Relaxed structures from a DFT study of interstitial Ge at the 90° Shockley partial in Si (Fd-3m)

They can include metastable forms and reference structures, such as a clean host or a free molecule. Learned potentials proposed many of the starting structures, and made any amorphous part.

The defect in the dipole's cell (GeSi576, charge -2), relaxed in r2SCAN:
577
Lattice="18.8602 -18.9094 0.0129 21.0645 18.9094 -0.0214 0 0 15.3992" pbc="T T T"
Si 19.646 -16.152 0.022
Si 21.832 -15.349 0.021
Si 15.064 -13.014 0.008
Si 21.741 -12.992 0.012
Si 17.285 -12.215 0.011
Si 23.925 -12.161 0.008
Si 10.551 -9.876 0.011
Si 17.259 -9.848 0.008
Si 19.483 -9.061 0.006
Si 19.515 -6.702 0.005
Si 8.263 -5.887 0.009
Si 15.069 -5.902 0.002
Si 21.74 -5.911 0.001
Si 21.843 -3.555 0.003
Si 34.828 -3.65 0.033
Si 15.167 -3.536 0.001
Si 3.688 -2.758 0.023
Si 17.439 -2.763 0.001
Si 17.732 -0.413 0.009
Si 24.321 -0.41 0.007
Si 36.73 -0.413 0
Si 1.119 0.398 0.046
Si 19.968 0.392 -0.004
Si 20.259 2.741 0.004
Si 26.987 2.702 0.021
Si 33.987 2.672 -0.002
Si 7.343 2.791 0.001
Si 13.744 2.892 0.013
Si 29.299 3.437 0.033
Si 22.509 3.536 0.008
Si 15.953 3.601 0.002
Si 29.363 5.825 0.029
Si 16.019 5.936 0
Si 22.624 5.896 0.003
Si 31.612 6.635 0.006
Si 18.23 6.705 -0.002
Si 24.87 6.672 0.012
Si 24.898 9.039 0.003
Si 18.254 9.051 -0.001
Si 13.85 9.839 0.011
Si 20.461 9.846 -0.004
Si 27.134 9.824 0.01
Si 13.824 12.175 0.029
Si 20.428 12.201 -0.003
Si 27.107 12.2 -0.001
Si 16.03 12.93 0.009
Si 22.638 12.992 -0.004
Si 22.546 15.35 -0.003
Si 18.119 16.132 0.004
Si 3.373 -0.397 0.092
Si 7.635 0.428 0.073
Si 13.344 0.61 0.261
Si 11.133 0.617 1.256
Si 31.462 0.383 1.475
Si 11.722 -3.431 1.804
Si 10.577 2.869 1.758
Si 16.316 -16.149 1.936
Si 18.518 -15.352 1.943
Si 18.419 -12.996 1.936
Si 25.03 -12.953 1.919
Si 13.945 -12.202 1.936
Si 20.625 -12.208 1.934
Si 20.589 -9.855 1.929
Si 13.923 -9.829 1.926
Si 27.195 -9.804 1.897
Si 22.794 -9.061 1.928
Si 29.413 -9.069 1.911
Si 9.435 -9.048 1.939
Si 16.152 -9.042 1.936
Si 16.178 -6.675 1.938
Si 22.816 -6.718 1.924
Si 29.41 -6.743 1.912
Si 9.439 -6.644 1.927
Si 18.419 -5.904 1.933
Si 25.025 -5.948 1.912
Si 11.69 -5.83 1.867
Si 25.102 -3.613 1.911
Si 18.518 -3.545 1.937
Si 27.314 -2.887 1.917
Si 20.763 -2.757 1.928
Si 14.057 -2.707 1.906
Si 27.485 -0.566 1.911
Si 20.994 -0.404 1.939
Si 23.236 0.395 1.92
Si 37.753 0.406 1.932
Si 30.573 2.615 1.881
Si 16.966 2.748 1.93
Si 23.604 2.737 1.932
Si 4.082 2.763 1.937
Si 19.191 3.541 1.93
Si 25.894 3.499 1.945
Si 32.821 3.509 1.914
Si 6.232 3.612 1.905
Si 12.711 3.73 1.916
Si 19.301 5.896 1.924
Si 25.994 5.87 1.935
Si 32.795 5.887 1.929
Si 12.736 6.038 1.921
Si 14.952 6.737 1.923
Si 21.525 6.693 1.925
Si 8.348 6.779 1.856
Si 28.27 9.024 1.935
Si 14.957 9.065 1.925
Si 21.561 9.053 1.923
Si 17.161 9.835 1.927
Si 23.786 9.844 1.924
Si 17.131 12.173 1.933
Si 23.761 12.209 1.924
Si 19.318 12.987 1.924
Si 25.985 13.008 1.924
Si 19.228 15.34 1.925
Si 21.413 16.143 1.923
Si 21.115 18.505 1.935
Si 31.586 -5.908 1.963
Si 4.841 -3.535 1.951
Si 31.548 -3.548 1.998
Si 33.747 -2.832 1.954
Si 7.064 -2.707 1.958
Si 33.561 -0.486 1.959
Si 14.525 -0.378 2.005
Si 4.496 0.417 2.011
Si 16.741 0.394 1.957
Si 28.261 6.629 1.963
Si 6.804 -0.339 2.112
Si 29.483 0.347 2.588
Si 11.233 -0.344 3.462
Si 9.47 3.688 3.694
Si 26.089 -9.072 3.832
Si 12.786 -9.027 3.844
Si 26.088 -6.747 3.841
Si 12.799 -6.632 3.824
Si 28.304 -6.04 3.843
Si 21.84 -3.562 3.847
Si 24.063 -2.779 3.838
Si 10.662 -2.652 3.752
Si 24.263 -0.425 3.844
Si 26.482 0.32 3.82
Si 27.035 2.641 3.837
Si 13.683 2.781 3.822
Si 34.03 2.754 3.837
Si 29.399 3.329 3.839
Si 15.901 3.546 3.848
Si 22.51 3.541 3.848
Si 36.245 3.555 3.847
Si 15.996 5.897 3.844
Si 22.63 5.904 3.847
Si 9.453 6.014 3.758
Si 18.211 6.68 3.848
Si 24.876 6.688 3.845
Si 31.629 6.653 3.85
Si 11.646 6.781 3.841
Si 18.244 9.03 3.847
Si 11.642 9.102 3.841
Si 24.913 9.062 3.845
Si 13.856 9.842 3.841
Si 20.451 9.836 3.847
Si 27.153 9.864 3.845
Si 13.836 12.175 3.844
Si 20.421 12.192 3.847
Si 27.15 12.254 3.844
Si 22.627 12.986 3.846
Si 22.531 15.343 3.848
Si 19.645 -16.148 3.873
Si 21.832 -15.346 3.872
Si 15.088 -12.992 3.861
Si 21.734 -12.995 3.861
Si 17.305 -12.205 3.866
Si 23.926 -12.197 3.855
Si 10.558 -9.866 3.86
Si 23.889 -9.855 3.851
Si 17.27 -9.843 3.859
Si 19.491 -9.062 3.857
Si 19.52 -6.705 3.854
Si 15.058 -5.871 3.862
Si 21.741 -5.915 3.85
Si 8.328 -5.807 3.862
Si 28.313 -3.737 3.853
Si 34.83 -3.607 3.875
Si 15.127 -3.497 3.869
Si 8.316 -3.392 3.855
Si 3.665 -2.763 3.867
Si 17.417 -2.748 3.865
Si 3.347 -0.402 3.879
Si 17.697 -0.399 3.928
Si 36.735 -0.398 3.872
Si 1.115 0.404 3.869
Si 13.429 0.423 3.898
Si 19.953 0.394 3.888
Si 34.517 0.417 3.859
Si 20.262 2.743 3.855
Si 7.298 2.895 3.858
Si 29.402 5.781 3.881
Si 16.03 12.961 3.854
Si 18.129 16.145 3.852
Si 30.442 -2.849 3.982
Si 7.711 0.605 4.127
Si 29.793 -0.663 4.641
Si 9.912 0.609 5.126
Si 27.615 -0.633 5.626
Si 10.448 2.855 5.625
Si 11.711 -3.44 5.739
Si 33.487 -0.426 5.743
Si 25.9 3.504 5.735
Si 12.66 3.588 5.749
Si 8.357 6.748 5.71
Si 16.318 -16.151 5.807
Si 18.521 -15.356 5.805
Si 18.421 -12.998 5.796
Si 25.023 -12.945 5.795
Si 13.948 -12.209 5.787
Si 20.627 -12.211 5.792
Si 20.588 -9.857 5.786
Si 13.919 -9.834 5.77
Si 27.196 -9.829 5.753
Si 9.432 -9.051 5.783
Si 16.152 -9.052 5.783
Si 22.794 -9.066 5.778
Si 29.403 -9.066 5.781
Si 9.436 -6.651 5.785
Si 16.181 -6.685 5.778
Si 22.81 -6.723 5.779
Si 29.402 -6.746 5.785
Si 25.018 -5.957 5.771
Si 31.613 -6.014 5.798
Si 18.424 -5.911 5.78
Si 11.683 -5.837 5.762
Si 31.585 -3.697 5.822
Si 18.529 -3.553 5.778
Si 25.064 -3.626 5.776
Si 4.825 -3.547 5.782
Si 27.267 -2.923 5.767
Si 20.777 -2.759 5.777
Si 33.714 -2.798 5.773
Si 7.034 -2.709 5.772
Si 14.016 -2.7 5.818
Si 21.039 -0.407 5.793
Si 4.325 0.407 5.834
Si 23.269 0.396 5.779
Si 37.778 0.408 5.802
Si 16.948 2.742 5.778
Si 23.611 2.743 5.763
Si 30.646 2.673 5.814
Si 4.077 2.771 5.788
Si 19.181 3.533 5.774
Si 32.87 3.513 5.786
Si 6.234 3.629 5.801
Si 12.704 5.935 5.753
Si 19.297 5.89 5.771
Si 25.989 5.878 5.76
Si 32.791 5.885 5.774
Si 14.919 6.695 5.761
Si 21.522 6.688 5.768
Si 28.247 6.654 5.758
Si 14.941 9.035 5.759
Si 21.558 9.048 5.769
Si 28.261 9.04 5.766
Si 17.15 9.817 5.767
Si 23.782 9.838 5.767
Si 17.128 12.16 5.767
Si 23.755 12.202 5.768
Si 19.316 12.984 5.772
Si 25.975 13 5.764
Si 19.23 15.34 5.776
Si 21.418 16.145 5.778
Si 21.158 18.513 5.795
Si 6.534 -0.373 5.886
Si 14.255 -0.338 5.948
Si 16.573 0.401 5.85
Si 31.29 0.377 6.032
Si 9.817 -0.374 7.309
Si 10.411 -2.683 7.596
Si 26.695 0.336 7.6
Si 27.009 2.695 7.649
Si 9.465 3.677 7.585
Si 9.443 5.999 7.637
Si 19.645 -16.152 7.736
Si 21.831 -15.35 7.729
Si 15.069 -13.012 7.721
Si 21.741 -12.993 7.718
Si 17.29 -12.213 7.722
Si 23.925 -12.162 7.713
Si 10.549 -9.873 7.712
Si 17.261 -9.846 7.714
Si 23.9 -9.821 7.706
Si 12.785 -9.061 7.698
Si 19.486 -9.059 7.712
Si 26.108 -9.039 7.68
Si 12.815 -6.675 7.675
Si 19.518 -6.698 7.711
Si 26.129 -6.7 7.693
Si 8.262 -5.885 7.708
Si 15.07 -5.903 7.705
Si 21.745 -5.907 7.707
Si 28.344 -5.938 7.709
Si 28.39 -3.596 7.707
Si 34.815 -3.625 7.683
Si 8.189 -3.512 7.7
Si 15.167 -3.536 7.704
Si 21.845 -3.548 7.71
Si 3.689 -2.758 7.726
Si 17.44 -2.762 7.705
Si 24.075 -2.756 7.702
Si 17.73 -0.412 7.715
Si 24.397 -0.407 7.657
Si 36.71 -0.412 7.713
Si 34.476 0.334 7.714
Si 19.967 0.392 7.702
Si 20.258 2.742 7.697
Si 34.008 2.684 7.721
Si 7.341 2.79 7.701
Si 13.742 2.892 7.711
Si 29.326 3.44 7.667
Si 22.509 3.538 7.685
Si 36.219 3.53 7.717
Si 15.951 3.601 7.698
Si 29.355 5.834 7.678
Si 16.018 5.936 7.69
Si 22.621 5.898 7.691
Si 31.609 6.635 7.695
Si 11.646 6.744 7.676
Si 18.23 6.703 7.695
Si 24.867 6.675 7.682
Si 18.255 9.048 7.693
Si 24.896 9.043 7.69
Si 11.644 9.067 7.682
Si 13.863 9.798 7.691
Si 20.461 9.846 7.695
Si 27.128 9.838 7.687
Si 13.848 12.12 7.698
Si 20.429 12.202 7.697
Si 27.104 12.21 7.691
Si 16.028 12.944 7.682
Si 22.638 12.993 7.697
Si 22.547 15.351 7.702
Si 18.115 16.134 7.695
Si 30.613 -2.881 7.776
Si 3.373 -0.398 7.804
Si 1.117 0.398 7.776
Si 7.635 0.427 7.775
Si 13.341 0.61 7.961
Si 31.152 -0.613 8.141
Si 11.132 0.616 8.956
Si 11.72 -3.43 9.505
Si 33.232 -0.617 9.491
Si 10.577 2.866 9.458
Si 18.416 -13.001 9.646
Si 25.028 -12.959 9.622
Si 13.888 -12.276 9.643
Si 20.625 -12.204 9.64
Si 13.889 -9.88 9.631
Si 20.597 -9.848 9.634
Si 27.187 -9.819 9.602
Si 16.128 -9.075 9.641
Si 29.4 -9.089 9.621
Si 9.431 -9.047 9.638
Si 22.806 -9.042 9.632
Si 29.397 -6.768 9.628
Si 16.165 -6.697 9.641
Si 22.839 -6.692 9.63
Si 9.437 -6.643 9.628
Si 31.613 -6.081 9.648
Si 18.411 -5.915 9.637
Si 25.055 -5.903 9.62
Si 11.687 -5.83 9.568
Si 25.15 -3.551 9.622
Si 18.515 -3.55 9.642
Si 33.742 -2.904 9.624
Si 20.765 -2.756 9.634
Si 27.369 -2.777 9.634
Si 14.055 -2.706 9.607
Si 21.031 -0.402 9.627
Si 27.608 -0.426 9.602
Si 23.298 0.392 9.589
Si 23.602 2.743 9.606
Si 30.355 2.652 9.642
Si 4.083 2.759 9.64
Si 16.967 2.754 9.629
Si 32.712 3.356 9.628
Si 19.196 3.542 9.627
Si 25.884 3.506 9.585
Si 6.232 3.608 9.607
Si 12.711 3.727 9.616
Si 32.712 5.777 9.621
Si 19.302 5.897 9.623
Si 25.977 5.88 9.604
Si 12.738 6.033 9.621
Si 14.957 6.723 9.619
Si 21.528 6.691 9.621
Si 28.231 6.665 9.603
Si 8.343 6.768 9.559
Si 14.966 9.044 9.617
Si 28.257 9.05 9.609
Si 21.56 9.051 9.622
Si 17.163 9.833 9.616
Si 23.787 9.839 9.62
Si 17.13 12.173 9.611
Si 23.761 12.204 9.624
Si 19.316 12.988 9.621
Si 25.984 13.004 9.624
Si 19.218 15.341 9.624
Si 21.404 16.142 9.622
Si 21.072 18.499 9.649
Si 16.305 -16.17 9.663
Si 18.509 -15.359 9.658
Si 31.604 -3.782 9.679
Si 4.839 -3.539 9.653
Si 7.062 -2.708 9.659
Si 14.524 -0.376 9.706
Si 29.814 0.337 9.713
Si 4.498 0.414 9.718
Si 16.738 0.399 9.659
Si 37.686 0.38 9.674
Si 6.806 -0.341 9.814
Si 11.233 -0.344 11.162
Si 9.47 3.682 11.394
Si 12.771 -9.046 11.546
Si 26.103 -9.041 11.533
Si 26.126 -6.703 11.543
Si 12.791 -6.644 11.524
Si 28.336 -5.95 11.547
Si 28.411 -3.613 11.547
Si 10.66 -2.652 11.453
Si 24.087 -2.748 11.544
Si 31.009 -0.527 11.478
Si 24.32 -0.394 11.535
Si 34.134 0.235 11.538
Si 26.552 0.396 11.518
Si 26.949 2.737 11.543
Si 13.686 2.781 11.523
Si 22.522 3.537 11.544
Si 29.247 3.515 11.547
Si 22.631 5.9 11.545
Si 29.323 5.879 11.546
Si 9.453 6.005 11.459
Si 31.595 6.618 11.548
Si 18.214 6.685 11.548
Si 24.88 6.679 11.542
Si 11.645 6.769 11.542
Si 18.241 9.035 11.546
Si 11.643 9.086 11.543
Si 24.913 9.055 11.543
Si 13.87 9.786 11.547
Si 20.451 9.833 11.547
Si 27.154 9.855 11.546
Si 20.417 12.19 11.547
Si 27.149 12.247 11.544
Si 16.036 12.93 11.542
Si 22.625 12.98 11.547
Si 22.523 15.338 11.548
Si 18.121 16.155 11.547
Si 19.651 -16.151 11.575
Si 21.835 -15.342 11.573
Si 15.037 -13.062 11.565
Si 21.741 -12.99 11.562
Si 17.265 -12.241 11.567
Si 23.932 -12.184 11.555
Si 10.546 -9.885 11.56
Si 17.252 -9.872 11.56
Si 23.904 -9.836 11.552
Si 19.48 -9.072 11.557
Si 19.52 -6.71 11.555
Si 15.05 -5.88 11.563
Si 21.746 -5.905 11.552
Si 8.325 -5.809 11.562
Si 34.847 -3.645 11.551
Si 15.123 -3.502 11.569
Si 21.857 -3.549 11.551
Si 8.314 -3.394 11.555
Si 3.659 -2.77 11.568
Si 30.599 -2.838 11.563
Si 17.414 -2.75 11.565
Si 3.338 -0.409 11.578
Si 17.707 -0.399 11.621
Si 36.539 -0.409 11.57
Si 1.104 0.398 11.565
Si 13.428 0.424 11.598
Si 19.973 0.392 11.576
Si 33.909 2.622 11.556
Si 20.269 2.743 11.553
Si 7.299 2.89 11.558
Si 36.152 3.47 11.553
Si 15.904 3.55 11.552
Si 15.997 5.902 11.551
Si 13.861 12.097 11.551
Si 7.715 0.602 11.827
Si 9.914 0.608 12.827
Ge 29.802 0.357 13.306
Si 10.45 2.853 13.327
Si 27.193 -9.833 13.448
Si 11.71 -3.44 13.437
Si 27.562 -0.438 13.446
Si 8.356 6.745 13.406
Si 16.302 -16.171 13.49
Si 18.507 -15.363 13.494
Si 18.416 -13.004 13.489
Si 25.024 -12.947 13.492
Si 13.888 -12.272 13.482
Si 20.625 -12.207 13.486
Si 13.89 -9.878 13.468
Si 20.596 -9.849 13.482
Si 9.431 -9.054 13.486
Si 16.129 -9.078 13.479
Si 29.395 -9.071 13.473
Si 22.805 -9.046 13.474
Si 29.396 -6.754 13.472
Si 9.435 -6.653 13.483
Si 16.17 -6.704 13.475
Si 22.836 -6.694 13.476
Si 31.612 -6.065 13.473
Si 18.414 -5.921 13.476
Si 25.049 -5.901 13.465
Si 11.681 -5.837 13.461
Si 31.613 -3.766 13.462
Si 4.824 -3.555 13.482
Si 18.525 -3.56 13.475
Si 25.141 -3.553 13.47
Si 33.766 -2.928 13.49
Si 20.774 -2.76 13.474
Si 27.358 -2.783 13.457
Si 7.032 -2.712 13.471
Si 14.015 -2.699 13.516
Si 21.048 -0.408 13.485
Si 4.328 0.405 13.526
Si 16.579 0.403 13.545
Si 23.282 0.397 13.475
Si 37.724 0.382 13.45
Si 16.953 2.744 13.48
Si 23.598 2.746 13.481
Si 30.356 2.696 13.463
Si 4.081 2.769 13.484
Si 32.712 3.364 13.482
Si 19.188 3.534 13.474
Si 25.874 3.519 13.491
Si 6.236 3.628 13.499
Si 12.662 3.586 13.45
Si 32.716 5.781 13.477
Si 12.707 5.931 13.455
Si 19.3 5.893 13.473
Si 25.976 5.887 13.481
Si 14.92 6.696 13.476
Si 21.528 6.684 13.472
Si 28.235 6.656 13.498
Si 14.94 9.036 13.487
Si 21.56 9.045 13.471
Si 28.259 9.041 13.481
Si 17.149 9.817 13.473
Si 23.786 9.829 13.471
Si 17.123 12.16 13.475
Si 23.755 12.194 13.468
Si 19.311 12.983 13.473
Si 25.976 12.99 13.468
Si 19.218 15.338 13.472
Si 21.407 16.142 13.476
Si 21.123 18.507 13.476
Si 33.301 -0.64 13.598
Si 6.535 -0.376 13.583
Si 14.259 -0.337 13.645
Si 31.226 -0.63 14.837
Si 9.817 -0.375 15.01
Si 10.411 -2.684 15.295
Si 9.466 3.679 15.284
Si 9.444 6.003 15.335
Si 23.901 -9.82 15.401
Si 12.785 -9.059 15.393
Si 26.108 -9.035 15.372
Si 12.816 -6.675 15.37
Si 26.132 -6.696 15.383
Si 28.345 -5.928 15.39
Si 28.407 -3.587 15.379
Si 8.189 -3.514 15.398
Si 24.07 -2.761 15.395
Si 30.622 -2.846 15.362
Si 34.504 0.332 15.384
Si 26.564 0.366 15.389
Si 36.2 3.526 15.386
Si 11.648 6.748 15.373
Si 11.645 9.073 15.376
